Simulation summary

Heusler Au2ZrIn
functional: DFT (r2SCAN)
highest phonon frequency: 177 cm-1
mean phonon frequency: 95 cm-1
Debye temperature of the mean phonon frequency: 183 K
widest phonon gap: 10 cm-1
zero point energy: 17.7 meV/atom
isochoric specific heat at 298 K: 0.163 J/(g K)

TiTaO4 (space group I41md)
functional: r²SCAN+U
highest phonon frequency: 849 cm-1
mean phonon frequency: 371 cm-1
Debye temperature of the mean phonon frequency: 711 K
widest phonon gap: 29 cm-1
zero point energy: 68.9 meV/atom
isochoric specific heat at 298 K: 0.385 J/(g K)

La3MgAlS7 (space group #173)
functional: DFT (r2SCAN)
highest phonon frequency: 492 cm-1
highest longitudinal phonon frequency at gamma: 492 cm-1
mean phonon frequency: 208 cm-1
Debye temperature of the mean phonon frequency: 399 K
widest phonon gap: 66 cm-1
zero point energy: 38.7 meV/atom

KReO4 (space group I41/a)
functional: DFT (r2SCAN)
highest phonon frequency: 999 cm-1
mean phonon frequency: 358 cm-1
Debye temperature of the mean phonon frequency: 687 K
widest phonon gap: 533 cm-1
zero point energy: 66.6 meV/atom
isochoric specific heat at 298 K: 0.393 J/(g K)

BaPr2PdO5 (space group #127)
functional: DFT (r2SCAN)
highest phonon frequency: 683 cm-1
mean phonon frequency: 268 cm-1
Debye temperature of the mean phonon frequency: 514 K
widest phonon gap: 120 cm-1
zero point energy: 49.8 meV/atom
isochoric specific heat at 298 K: 0.313 J/(g K)

Sr2AlSbTe5 (space group #36)
functional: r²SCAN+rVV10
highest phonon frequency: 354 cm-1
highest longitudinal phonon frequency at gamma: 354 cm-1
mean phonon frequency: 113 cm-1
Debye temperature of the mean phonon frequency: 217 K
widest phonon gap: 95 cm-1
zero point energy: 21.0 meV/atom

NaSr3Gd(PO4)3F (space group #147)
functional: DFT (r2SCAN)
highest phonon frequency: 1134 cm-1
mean phonon frequency: 418 cm-1
Debye temperature of the mean phonon frequency: 802 K
widest phonon gap: 331 cm-1
zero point energy: 77.8 meV/atom
isochoric specific heat at 298 K: 0.501 J/(g K)

Pr2O2Se (space group #164)
functional: DFT (r2SCAN)
highest phonon frequency: 528 cm-1
highest longitudinal phonon frequency at gamma: 527 cm-1
mean phonon frequency: 233 cm-1
Debye temperature of the mean phonon frequency: 447 K
widest phonon gap: 41 cm-1
zero point energy: 43.3 meV/atom

Na3SnSi3O9F (space group #12)
functional: DFT (r2SCAN)
highest phonon frequency: 1157 cm-1
highest longitudinal phonon frequency at gamma: 1157 cm-1
mean phonon frequency: 437 cm-1
Debye temperature of the mean phonon frequency: 839 K
widest phonon gap: 91 cm-1
zero point energy: 81.3 meV/atom

Ba2Sn (space group #62)
functional: DFT (r2SCAN)
remark: may be too low, without LO-TO splitting
highest phonon frequency: 121 cm-1

Ca5Te4S (space group #71)
functional: r²SCAN+rVV10
highest phonon frequency: 272 cm-1
highest longitudinal phonon frequency at gamma: 272 cm-1
mean phonon frequency: 137 cm-1
Debye temperature of the mean phonon frequency: 263 K
widest phonon gap: 0 cm-1
zero point energy: 25.5 meV/atom

Mg2SeS (space group #166)
functional: DFT (r2SCAN)
highest phonon frequency: 374 cm-1
highest longitudinal phonon frequency at gamma: 367 cm-1
mean phonon frequency: 195 cm-1
Debye temperature of the mean phonon frequency: 374 K
widest phonon gap: 0 cm-1
zero point energy: 36.3 meV/atom

NiRh2S4 (space group #227)
functional: DFT (r2SCAN)
highest phonon frequency: 372 cm-1
mean phonon frequency: 239 cm-1
Debye temperature of the mean phonon frequency: 458 K
widest phonon gap: 64 cm-1
zero point energy: 44.4 meV/atom
isochoric specific heat at 298 K: 0.394 J/(g K)

Rb4Mg3H10 (space group Cmce)
functional: DFT (r2SCAN)
highest phonon frequency: 1392 cm-1
highest longitudinal phonon frequency at gamma: 1392 cm-1
mean phonon frequency: 549 cm-1
Debye temperature of the mean phonon frequency: 1054 K
widest phonon gap: 111 cm-1
zero point energy: 102.2 meV/atom

Pb3(IO3)2Cl4 (space group #15)
functional: DFT (r2SCAN)
highest phonon frequency: 793 cm-1
highest longitudinal phonon frequency at gamma: 792 cm-1
mean phonon frequency: 226 cm-1
Debye temperature of the mean phonon frequency: 434 K
widest phonon gap: 333 cm-1
zero point energy: 42.1 meV/atom

NiAsO4 (space group I41md)
functional: r²SCAN+U
highest phonon frequency: 787 cm-1
highest longitudinal phonon frequency at gamma: 777 cm-1
mean phonon frequency: 426 cm-1
Debye temperature of the mean phonon frequency: 818 K
widest phonon gap: 52 cm-1
zero point energy: 79.3 meV/atom

DySCl (space group #14)
functional: DFT (r2SCAN)
highest phonon frequency: 352 cm-1
highest longitudinal phonon frequency at gamma: 352 cm-1
mean phonon frequency: 173 cm-1
Debye temperature of the mean phonon frequency: 332 K
widest phonon gap: 0 cm-1
zero point energy: 32.2 meV/atom

ZnAl4S7 (space group #31)
functional: r²SCAN+rVV10
highest phonon frequency: 554 cm-1
highest longitudinal phonon frequency at gamma: 554 cm-1
mean phonon frequency: 273 cm-1
Debye temperature of the mean phonon frequency: 523 K
widest phonon gap: 17 cm-1
zero point energy: 50.7 meV/atom

Mg2CdZnSe4 (space group #121)
functional: r²SCAN+rVV10
highest phonon frequency: 334 cm-1
highest longitudinal phonon frequency at gamma: 334 cm-1
mean phonon frequency: 166 cm-1
Debye temperature of the mean phonon frequency: 319 K
widest phonon gap: 49 cm-1
zero point energy: 31.0 meV/atom

AgSc(CO3)2 (space group #15)
functional: DFT (r2SCAN)
highest phonon frequency: 1658 cm-1
highest longitudinal phonon frequency at gamma: 1640 cm-1
mean phonon frequency: 540 cm-1
Debye temperature of the mean phonon frequency: 1036 K
widest phonon gap: 303 cm-1
zero point energy: 100.4 meV/atom

SrZn2As2 (space group #164)
functional: DFT (r2SCAN)
highest phonon frequency: 228 cm-1
highest longitudinal phonon frequency at gamma: 228 cm-1
mean phonon frequency: 138 cm-1
Debye temperature of the mean phonon frequency: 264 K
widest phonon gap: 0 cm-1
zero point energy: 25.6 meV/atom

YScSe3 (space group #62)
functional: DFT (r2SCAN)
highest phonon frequency: 301 cm-1
highest longitudinal phonon frequency at gamma: 301 cm-1
mean phonon frequency: 148 cm-1
Debye temperature of the mean phonon frequency: 284 K
widest phonon gap: 0 cm-1
zero point energy: 27.6 meV/atom

CoNiSi (space group #62)
functional: DFT (r2SCAN)
highest phonon frequency: 413 cm-1
mean phonon frequency: 249 cm-1
Debye temperature of the mean phonon frequency: 478 K
widest phonon gap: 55 cm-1
zero point energy: 46.4 meV/atom
isochoric specific heat at 298 K: 0.450 J/(g K)

V2(PO4)3 (space group #2)
functional: r²SCAN+U
highest phonon frequency: 1219 cm-1
highest longitudinal phonon frequency at gamma: 1217 cm-1
mean phonon frequency: 508 cm-1
Debye temperature of the mean phonon frequency: 974 K
widest phonon gap: 211 cm-1
zero point energy: 94.5 meV/atom